Task: estimate the r²SCAN+rVV10 result for the reaction O-H* + Co(MeCp)2 → O-Co(MeCp)* + MeCpH (first ligand exchange) on α-cristobalite SiO2(101) with 4.9 single silanols per nm² (1.63 nm² cell) (remark: this method missed its lab check on barriers; a spin crossing wasn't calculated).
Answer: activation energy from the adsorbed state 1.06 eV, ETS − E(separated reactants) 0.23 eV and reverse barrier from an intermediate 0.17 eV

Task: estimate the TASK on r²SCAN+rVV10 geometries result for a shorted capacitor of polar (Pca21) Hf0.5Zr0.5O2 (001) between O-ended RuO2(100) electrodes (8 cation planes thick, ordered alloy, rutile RuO2 strained to fit the film, abrupt single-domain model, polarization counted from cubic fluorite, with 1/2 O added for each outermost cation at its top interface) (remark: not checked against measurements; sensitive to spin).
Answer: difference in average electron barrier height of the two interfaces (polarization up minus down) 0.77 eV